DFT results

DFT (r2SCAN) run on 3C-SiC:Cd (F-43m, [Cd] = 1.5×10²¹ cm⁻³, 3.12% of C sites), neutral dopants arranged periodically, fixed undoped r2SCAN cell, without spin-orbit interaction (remark: not checked against measurements; its carriers are neither clearly free nor bound) finished: Cd share of the CB edge = 5.3 %, difference in conduction band edge energy between spin channels (minority minus majority) = 0.062 eV
DFT (LDA) run on 6-layer MoS2 (stacking AbA/CaC/AbA/CaC/AbA/BcB), stacking written from the bottom layer up, anion sites capitalized (remark: not checked against measurements) finished: site-averaged electrostatic potential difference φ_2 − φ_1 (layers indexed bottom to top) = 95.0 mV, site-averaged electrostatic potential difference φ_3 − φ_2 (layers indexed bottom to top) = -79.2 mV, site-averaged electrostatic potential difference φ_4 − φ_3 (layers indexed bottom to top) = 79.0 mV, site-averaged electrostatic potential difference φ_5 − φ_4 (layers indexed bottom to top) = -81.4 mV, site-averaged electrostatic potential difference φ_6 − φ_5 (layers indexed bottom to top) = -96.6 mV
DFT (r2SCAN) run on Mo(110)-(2×1)-O, 0.5 ML O in threefold hollow sites, one impact of a neutral 50 eV Ar atom, along the normal, straight-in line passing 0.72 Å from O (z = +1.1 Å) and 0.97 Å from Mo (z = −0.1 Å), z from the top, slab at 0 K, when the projectile feels its largest force (remark: not checked against measurements; one trajectory, not a mean) finished: potential energy referenced to the undisturbed surface and a distant projectile = 32.42 eV
r2SCAN ΔSCF on r2SCAN+rVV10 geometries run on bare, unpassivated amorphous Al2O3, F atom (bonded to W; one of 4 alike) of intact adsorbed WF6, surface coverage 0.90 nm⁻² (remark: not checked against measurements; one small patch, and a learned potential made the glass; partly dissociated, with a bond stretched by over 18%; at best metastable, as a reacted form is lower; less sure, as electrons probably drifted into a level that the hole pulls down) finished: chemical shift ΔEb of the fluorine 1s binding energy relative to fluorine bonded to tungsten in WF6 vapour = -1.69 eV, F 1s core-level shift minus its initial-state part, relative to F bonded to W in gas-phase WF6 = -0.99 eV